Simulation summary

| Formula | Space group | Case | Theory | Result | measured |
|---|---|---|---|---|---|
| trigonal CsRbTeF$_{6}$ | P3, trigonal | +1% (0001) biaxial strain, out-of-plane dimension fixed | r²SCAN+SOC | calculated direct band gap 5.166 eV | - |
| hexagonal NaNbS$_{2}$ | P-6m2, hexagonal | - | GW (G₀W₀@HSE06) | calculated direct band gap 2.039 eV | - |
| monoclinic Tl$_{2}$ZrCl$_{4}$IBr | Cm, monoclinic | +1.5% (001) biaxial strain | hybrid DFT (HSE06) | calculated direct band gap 3.650 eV | - |
| rhombohedral ordered Cd$_{0.2}$Zn$_{0.8}$Se$_{0.2}$Te$_{0.8}$ | R3m, rhombohedral | - | TASK | calculated direct band gap 1.574 eV | - |
| monoclinic Pb$_{2}$SnZnSe$_{4}$ | Pm, monoclinic | cell parameters taken from Pb$_{2}$SnZnS$_{4}$ | hybrid DFT (HSE06) | calculated direct band gap 1.641 eV | - |
| tetragonal SnSi$_{5}$ | I-4m2, tetragonal | - | SCAN0 | calculated direct band gap 1.767 eV | - |
| cubic perovskite RbZnF$_{3}$ | Pm-3m, cubic | - | DD-RSH-CAM | calculated direct band gap 11.64 eV | - |
| orthorhombic ordered AlP$_{0.5}$As$_{0.25}$Sb$_{0.25}$ | Amm2, orthorhombic | -1.5% (001) biaxial strain | hybrid DFT (HSE06) | calculated direct band gap 1.219 eV | - |
| NaAgLiSb | P63mc | -1% biaxial strain in the (0001) plane | hybrid DFT (HSE06) | calculated direct band gap 0.324 eV; strain energy 1.395 meV atom⁻¹; mean in-plane stress (negative in compression) -0.948 GPa | - |
| YTlGeI6 | P312 | - | PBE0 | calculated direct band gap 4.227 eV | - |
| trigonal ScAl$_{5}$N$_{6}$ | P3m1, trigonal | +3% (0001) biaxial strain | hybrid DFT (HSE06) | calculated direct band gap 4.389 eV | - |
| zinc-blende GaN | F-43m | -3% biaxial strain in the (110) plane, other dimensions held | rMS-RPBEl | calculated direct band gap 2.005 eV | unstrained GaN (cubic, F-43m): band gap = 3.3 eV |
| orthorhombic CsH$_{2}$I | Pmmn, orthorhombic | +0.8% (001) biaxial strain | mBEEF | calculated direct band gap 5.201 eV | - |
| LaCN2I | P21/m | - | r²SCAN50 | calculated direct band gap 5.627 eV | - |
| InAl4Sb5 | Imm2 | -1.5% biaxial strain in the (001) plane | r²SCANh | calculated direct band gap 1.886 eV | - |
| 6H-SiC | P63mc | +1.6% biaxial strain in the (0001) plane | WC | calculated direct band gap 3.050 eV | unstrained SiC (3C, F-43m): smallest direct gap = 6.0 eV (298 K) |